Simulation summary

[r2SCAN+SOC] beta-silver cadmium iodide (101) (I-42m, #121), 5.7 Å film (remark: doubtful: it includes the strain energy of another functional's geometry): surface energy γ = 0.1 J m-2
[r2SCAN meta-GGA] CrB-type strontium monogermanide (001) (Cmcm, #63), 14.5 Å film (remark: doubtful): work function φ = 2.9 eV
[MVS] CuZnAs (0001) (P-3m1, #164), 14.4 Å film: near-Fermi-level density of states (DOS, window half-width ≈ 0.2 eV) = 0.385 states/eV per atom
[PET-OMAD-S (machine-learned potential)] HfCu8In3 (Cm, #8), tin-for-indium substitution (SnIn) (next to 12 Cu, 3 Hf and 1 In), 1 in 9: substitution energy E_sub = 0.1 eV
[MACE-MPA-0 (machine-learned potential)] InGa3Al4As8 (Cm, #8), selenium-for-arsenic substitution (SeAs) (site 5 of 8), 1 in 24: substitution energy E_sub = -0.2 eV
[DFT (PBEsol)] Ir3Co5 (I4/mmm, #139), neutral cobalt vacancy (VCo) (next to 6 Co and 6 Ir), 32-atom cell: near-Fermi-level density of states (DOS, window half-width ≈ 0.4 eV) = 1.430 states/eV per atom, spin polarisation in the vicinity of the Fermi level = -13.05 %, net spin magnetisation per cell = 26.35 μB, largest local magnetic moment (spin contribution) = 1.672 μB
[HSE06 hybrid DFT] NbMo2N3 (P6_322, #182): E_form = -0.6 eV atom⁻¹
[HSE06 hybrid DFT] CaInCl3 (Cmcm, #63), neutral chlorine vacancy (VCl) (site 2 of 2), 30-atom cell: computed largest energy gap near the Fermi level = 2.558 eV, computed occupied-unoccupied gap = 1.073 eV, net spin magnetisation per cell = 1 μB, largest local magnetic moment (spin contribution) = 0.103 μB
[AM05] InAlPSb (Pmm2, #25), neutral phosphorus-on-indium antisite defect (PIn) (site 2 of 3), 24-atom cell: net spin magnetisation per cell = 0.000 μB, largest local magnetic moment (spin contribution) = 0.000 μB
[r2SCAN meta-GGA] Bi3SbGa2Te9 (Cm, #8), free-standing 2D crystal, 2 layers: computed energy gap = 0.4 eV
[r2SCAN meta-GGA] HgTe (mercury telluride) (F-43m, #216), iron-for-mercury substitution (FeHg), 1 in 16 (remark: doubtful: the moment doesn't fit the electron count, so bands are partly filled on this k-mesh): net spin magnetisation per cell = 4.252 μB, largest local magnetic moment (spin contribution) = 3.404 μB
[HSE06 hybrid DFT] Ta2Nb2Ru (101) (I4/mmm, #139), 9.4 Å film: work function φ = 3.4 eV